First-principles data

1. vitreous InGaZnO4, reaction Ga-O + H2 → Ga-H + H-O of one molecule with one Ga-O bond, at one 2.01 Å bond picked as typical, with the attacked Ga bonded to 5 O, and the leaving O to 2 Ga and 2 Zn at angles of 89°, 106° and 126° to the bond, at the transition state: r2SCAN+rVV10 (remark: a learned potential made the glass; other bonds change too; reducing the cations instead may be far more favourable) Bader charge on Ga at the site of attack 1.87 e, Bader charge on the leaving O atom -1.26 e, Bader charge of the molecule's attacking hydrogen -0.24 e, net atomic charge of the transferred H from Bader analysis 0.23 e